Calculated properties

* a Ge dangling bond (backed by three O) with added H near the interface of GeO2 on Ge(110), 2.0 Å into the amorphous GeO2 from interface 2: HSE06 (remark: one site in one model; a lower structure may be missing; not checked against measurements) H binding energy (positive if bound) relative to interstitial H 5.6 Å into amorphous GeO2, Fermi level at the VBM of Ge 1.17 eV, Eb (>0 bound) vs. interstitial H at 5.6 Å in a-GeO2, EF at Ge mid-gap 1.50 eV
* initially clean α-Al2O3(1-102) surface with 8.2 O atoms per nm² each replaced by 2 F, reaction O(surface) + 2 HF(g) → 2 F(surface) + H2O(g), 1.22 nm² cell: HSE06//r2SCAN+rVV10 (remark: not checked against measurements; a rebuilt layer, which a real surface needn't reach) cumulative average reaction energy up to this coverage, starting from zero -1.99 eV, mean ΔE_rxn from 6.6 nm⁻² up to this coverage -1.92 eV
* gaseous SbH2(vinyl), name: dihydrido(vinyl)antimony: G0W0@ωB97X-D3(BJ)//ωB97X-D3(BJ) binding energy of the occupied level numbered 1 from the HOMO, degenerate sets counted once 9.4 eV
* bulk solid phase of NiF2 in P42/mnm, etch reaction NiF2(s) + CH3OH(g) → NiF(OCH3)(g) + HF(g): HSE06-D3(BJ)//r2SCAN+rVV10 (remark: only r2SCAN+rVV10 has a lab check's verdict) ΔE_rxn per atom removed (overall reaction) 3.34 eV
* amorphous In-Zn oxide (In:Zn = 2:1), O atom (neighbours In at 2.17 Å (which has 5 O), In at 2.18 Å (4 O), In at 2.26 Å (6 O), In at 2.30 Å (6 O); 3.77 Å from the defect) at an O vacancy (charge 0; the missing O was bonded to 2 In and 1 Zn; nearest metals In at 1.5 Å, In at 1.9 Å, Zn at 2.1 Å, Zn at 3.6 Å and In at 3.6 Å), 1 eV broadening, energy scale calibrated to ZnO's measured peak: r2SCAN with a full core hole (remark: such values missed their lab check; a learned potential made the glass; includes a lasting rearrangement of the glass) O K-edge XANES onset energy at σ = 0.25 Mb 531.47 eV, center of gravity of the O K-edge absorption from 528 to 548 eV 537.93 eV, photon energy of the 1st of 2 absorption maxima at the oxygen K edge 533.3 eV, position of the 2nd of 2 oxygen K-edge absorption peaks 538.8 eV
* aqueous-phase Si–N bond cleavage by H2O in the silicon nitride model cluster Si(NH2)3-NH2, no further explicit waters, etchant at 1 mol/L, associative path: ωB97M-V/C-PCM//B3LYP-D4 (remark: this method missed its lab check; ωB97M-V's Si-N barriers are far below those from measured etch rates) free energy of activation ΔG_act (25 °C, max. rise from reactants or any prior minimum) 108.3 kJ/mol, log10 of the Eyring rate constant per bond (s⁻¹) in pure water at 25 °C -6.2
* otherwise adsorbate-free Si0.5Ge0.5(001) 2×1 surface, epitaxially strained to Si (−2.0%), reaction Al(CH3)2* → AlCH3* + CH3* (decomposition of an adsorbed fragment; the group's CH3 moves to a surface Si atom that is three or more bonds from its site, and its Al atom bonds to a surface Si atom that is two bonds from its site) at the two atoms of one dimer (Si-Al(CH3)2 and Si-CH3), 2.36 nm² cell: rev-vdW-DF2//r2SCAN+rVV10 (remark: r2SCAN+rVV10 missed its lab check on barriers; a state with two lone dangling bonds may have a lower, spin-polarized form; one random arrangement of the alloy; the surface rearranged as it relaxed) activation energy relative to the initial point of the path 0.47 eV, energy barrier of the reverse step 0.95 eV
* Ti(OMe)4 adsorbed on bare monoclinic ZrO2(-111), coverage 0.75 per nm², intact: r2SCAN+rVV10 adsorbate net charge from Bader analysis -0.06 e, vacuum level shift ΔE_vac due to adsorption -1.33 eV
* amorphous Ga-Zn oxide (Ga:Zn = 1:1), Ga atom (bonded to 4 O; 3.35 Å from the defect) at an O vacancy (charge +2; the missing O was bonded to 1 Ga and 3 Zn; nearest metals Ga at 2.2 Å, Zn at 2.7 Å, Zn at 2.8 Å, Zn at 2.8 Å and Zn at 3.1 Å): HSE06 on r2SCAN geometries (remark: such values missed their lab check; a learned potential made the glass; includes a lasting rearrangement of the glass) ⁷¹Ga quadrupolar coupling constant C_Q 10.3 MHz
* a 6-atom Ti cluster on monolayer MoSe2, lowest form found, unreacted with the surface: HSE06+D3(BJ)//r2SCAN+rVV10 (remark: the same calculation in r2SCAN+rVV10 missed its lab check; rests on an intact structure that is metastable against reacting with the surface; the program warned about an electronic state) energy released per atom when isolated adatoms aggregate into the cluster (positive if exothermic) 0.95 eV, energy released per atom on forming the adsorbed cluster from free gas-phase atoms (positive if exothermic) 2.98 eV, energy to split into supported clusters of 4 and 2 atoms 1.85 eV
* Ga2O3 with an amorphous structure, O atom (bonded to 2 Ga; 3.05 Å from the defect) at an O vacancy holding one H (charge -1; as H on metal; the missing O was bonded to 3 Ga; nearest metals Ga at 1.6 Å, Ga at 1.9 Å, Ga at 2.1 Å, Ga at 3.2 Å and Ga at 3.4 Å): r2SCAN (remark: not checked against measurements; a learned potential made the glass; metals trap two of the electrons; without the cell's charged background, about 0.2 eV higher per unit of positive charge; with the core hole its sign may differ) O 1s XPS binding energy shift (initial-state approximation) referenced to the mean of all O sites in the defect-free film -0.84 eV, initial-state ΔBE(O 1s) vs. the same atom without the defect -0.38 eV
* a-GaZnO (Ga:Zn = 1:2), O atom (bonded to 1 Ga and 3 Zn; 3.79 Å from the defect) at interstitial H (charge -1; as a hydroxyl; nearest metals Zn at 2.3 Å, Zn at 2.4 Å, Zn at 2.6 Å, Zn at 2.7 Å and Ga at 3.0 Å): HSE06 on r2SCAN geometries (remark: such values missed their lab check; a learned potential made the glass; metals trap two of the electrons, and in HSE06 such forms are almost never as stable as charge +1; includes a lasting rearrangement of the glass) C_Q (e²qQ/h) of ¹⁷O 1.97 MHz
* W(110), with half a layer of O in threefold hollows (2×1), Cl atom (in Cl3Hf; bonded to Hf, and to W of the surface) of reacted HfCl4 (split into Cl3Hf (on O and W) and Cl (on W)), coverage 0.88 per nm²: RPBE ΔSCF on r2SCAN+rVV10 geometries (remark: its lab check passed, but had no case like this; other products may be lower) EB(Cl 2p3/2) (EF = 0, calibrated to one experimental line) 199.05 eV
* the gas-phase silylation Mo(CH2CHCH2)4 + Si2H6 → Mo(CH2CHCH2)3(SiH3) + SiH3CH2CHCH2: transition-state theory with Eckart tunneling on PBE0-D3(BJ)//ωB97X-D3(BJ) (remark: not checked against measurements; part of the path wasn't followed, so the barrier may be higher) log10 of the high-pressure-limit rate constant (cm³ molecule⁻¹ s⁻¹) at 100 °C -40.1, log10 of the high-pressure-limit rate constant (cm³ molecule⁻¹ s⁻¹) at 200 °C -34.8, log10 of the high-pressure-limit rate constant (cm³ molecule⁻¹ s⁻¹) at 300 °C -31.3, log10 of the high-pressure-limit rate constant (cm³ molecule⁻¹ s⁻¹) at 400 °C -28.8
* dissociation of adsorbed HCN into adsorbed CH and adsorbed N on the Si-terminated (10-12) surface of NbSi2 precovered with 2.0 N per nm², 1.53 nm² cell: optB88-vdW//rev-vdW-DF2 (remark: not checked against measurements; the surface itself rearranges; the search may have missed a lower arrangement of the layer) reaction energy for separately adsorbed reactants and products -0.76 eV
* surface reaction SiH3OC(CH3)(CHC(CH3)(O))_ads → acac_ads + SiH3_ads on Pt(111), acac: acetylacetonate: harmonic transition-state theory on optB88-vdW//rev-vdW-DF2 (remark: the same calculation in rev-vdW-DF2 missed its lab check on barriers; the path may rise further; it probably has a faster way to split; only an estimate, as no saddle converged; further bonds break past the saddle) log10 of the reverse rate coefficient in s⁻¹ per surface site at 300 °C, for unit coverages of the reacting species 9.8, log10 of the reactive sticking coefficient at 300 °C 0.0
* Mg1 O1 in Fm-3m, Li_Mg-N_O complex, charge 0, spin 1, about C2v symmetry, nucleus: O with 5 Mg at 2.06 to 2.09 Å and 1 Li at 2.16 Å, 2.98 Å from the atom with the most spin, mean of 4 alike: PBEsol on HSE06 geometries isotropic hyperfine interaction with the oxygen-17 nucleus -1.94 MHz, A_dip(¹⁷O) (A∥ = A_iso + 2A_dip) -4.02 MHz, ¹⁷O NQCC -0.57 MHz, integrated spin magnetization in the atom's Voronoi volume 0.048 electrons
* Ni1 Si2 in Fm-3m, antimony diffusion by exchange with a vacancy, on Si's site, paired with a vacancy of Si: PBEsol on r2SCAN geometries (remark: not checked against measurements) vacancy–solute binding energy, positive for attraction 0.73 eV
* zinc-blende GaP, N_P-Si_Ga complex, charge 0, spin 1/2, about Cs symmetry, nucleus: Ga with 1 N at 2.14 Å and 3 P at 2.39 to 2.40 Å, 3.32 Å from the atom with the most spin, mean of 2 alike: r2SCAN on HSE06 geometries (remark: probably depends on the cell's size) integrated spin magnetization in the atom's Voronoi volume 0.076 electrons
* HCOOH* → COOH* + H* step on an Ru(10-15) slab with 1.2 chd per nm² already adsorbed, 1.69 nm² cell, chd: 1,3-cyclohexadiene: harmonic transition-state theory on RPBE//rev-vdW-DF2 (remark: the saddle is mainly another motion than the bond's breaking) log10 of the forward rate constant in s⁻¹ at 200 °C 12.7, log10 of the forward rate constant in s⁻¹ at 300 °C 12.8, log10 of the forward rate constant in s⁻¹ at 400 °C 12.9, log10 of the reverse rate coefficient in s⁻¹ per surface site at 300 °C, for unit coverages of the reacting species 5.2
* gaseous SnCl3(OMe), name: trichloro(methoxo)tin: binary-encounter-Bethe (BEB) theory on G0W0 levels//ωB97X-D3(BJ) (remark: not checked against measurements) incident electron energy at maximum ionization cross section 72 eV
* polar orthorhombic (Pca21) ZrO2 with V on 3.12% of the cation sites and N on 1.56% of the anion sites, stress-free, one quasi-random Zr31VO63N cell: PBEsol (remark: not checked against measurements) BH 194 GPa, shear modulus (Voigt–Reuss–Hill average) 98 GPa
* B2 Ta1 in P6/mmm, platinum diffusion by exchange with a vacancy, on Ta's site, paired with a vacancy of Ta: optB86b-vdW on r2SCAN geometries (remark: not checked against measurements) vacancy–solute binding energy, positive for attraction 0.51 eV
* a-SiO2 with 4.1 surface OH sites per nm², band of the symmetric C-H stretch of CH3 bonded to C (mixed with the antisymmetric C-H stretch of CH3 bonded to N; one mode per cell) at the reacting site after the step O-H* + (O)2Hf(NEtMe)2* → (O)3Hf(NEtMe)* + HNEtMe (earlier: Hf(NEtMe)4 binds at O-H and loses NEtMe as HNEtMe, then the grafted group loses NEtMe as HNEtMe to another O-H), 1.5 nm² cell: rev-vdW-DF2 (remark: not checked against measurements; one small patch, and a learned potential made the glass; the product may have lower forms) integrated IR absorption intensity per cell, polarised along the surface normal 0.1 km/mol